Calculated properties

interstitial H near the interface of Al2O3 on GaN(0001), 5.1 Å into the amorphous Al2O3 from interface 1, the Ga face, (0001), of GaN against Al2O3, bonded to 1 O at charge +1, bonded to 1 Al at charge -1 / HSE06 hybrid DFT (remark: one site in one model; includes a wider rearrangement of the stack; this method missed its lab check) / transition level above valence band of GaN (+1/-1): 3.14 eV / transition level below conduction band of GaN (+1/-1): 0.07 eV / transition level above valence band of amorphous Al2O3 (+1/-1): 4.09 eV / transition level below conduction band of amorphous Al2O3 (+1/-1): 1.34 eV
V_N near the interfaces of SiO2 on polar-terminated GaN, interface 1: Ga-polar GaN(0001) against SiO2, site 3.9 Å into GaN with 4 Ga neighbours / r2SCAN meta-GGA (remark: one site in one model; one charge is only metastable; not converged with the cell's size; the same calculation in HSE06 missed its lab check) / transition level above valence band of GaN (+3/+1): -0.02 eV